Compound	Symmetry	Theory	ΔHf [eV per atom]
YPt2Au	I4/mmm, tetragonal	r²SCAN	-0.9
PdPt2Be3	P-3m1, trigonal	r²SCAN	-0.7
YNb2N4	Cmcm	r²SCAN	-1.5
CaAcOsO6	P312, trigonal	r²SCAN	-2.3